| formula | symmetry | case | method | remark | result | measured |
|---|---|---|---|---|---|---|
| RuNiSi4 | R-3m | at 2.5 GPa | DFT-PBEsol | - | unit cell dimension a 3.840 Å; c-axis length 19.31 Å; density 5.496 g cm⁻³; average nearest-neighbour interatomic distance 2.339 Å; shortest Si–neighbor distance in the first coordination shell 2.312 Å; maximum first-shell bond length around silicon 2.864 Å | - |
| K2ClBr | R-3m | -2% biaxial strain in the (0001) plane | DFT-PBEsol | - | unit cell dimension a 4.413 Å; c-axis length 22.60 Å; density 2.529 g cm⁻³; average nearest-neighbour interatomic distance 3.143 Å; shortest K–neighbor distance in the first coordination shell 3.117 Å; maximum first-shell bond length around potassium 3.222 Å | - |
| CoFe | P-6m2 | - | DFT-PBE | doubtful | unit cell dimension a 2.464 Å; c-axis length 3.930 Å; density 9.225 g cm⁻³; average nearest-neighbour interatomic distance 2.426 Å; shortest Fe–neighbor distance in the first coordination shell 2.426 Å; maximum first-shell bond length around iron 2.464 Å | CoFe (wairauite, Pm-3m): density = 8.23 g/cm³ (calculated from X-ray cell) |
| MnFePtNi | Cmmm | at 4.5 GPa | DFT (LDA) | - | unit cell dimension a 7.111 Å; b 10.01 Å; c-axis length 2.553 Å; density 13.33 g cm⁻³; average nearest-neighbour interatomic distance 2.345 Å; shortest Mn–neighbor distance in the first coordination shell 2.101 Å | - |
| AlBN2 | P3m1 | at 16 GPa | DFT-PBEsol | - | unit cell dimension a 2.791 Å; c-axis length 4.601 Å; density 3.520 g cm⁻³; average nearest-neighbour interatomic distance 1.615 Å; shortest Al–neighbor distance in the first coordination shell 1.772 Å; maximum first-shell bond length around aluminum 1.856 Å | - |
| NiAg2Al5 | Pmm2 | +1.2% biaxial strain in the (001) plane | DFT-PBEsol | - | unit cell dimension a 3.024 Å; b 3.834 Å; c-axis length 10.63 Å; density 5.515 g cm⁻³; average nearest-neighbour interatomic distance 2.565 Å; shortest Ag–neighbor distance in the first coordination shell 2.479 Å | - |
| ordered Sn0.5Si1.5GeC | Amm2 | - | DFT-r2SCAN | - | unit cell dimension a 3.784 Å; b 6.426 Å; c-axis length 10.78 Å; density 4.715 g cm⁻³; average nearest-neighbour interatomic distance 2.074 Å | - |
| TeSe11 | C2 | +1.2% biaxial strain in the (001) plane | PBE+D3(BJ) | - | unit cell dimension a 14.32 Å; b 8.238 Å; c-axis length 5.171 Å; density 5.425 g cm⁻³; average nearest-neighbour interatomic distance 2.458 Å; shortest Se–neighbor distance in the first coordination shell 2.432 Å | - |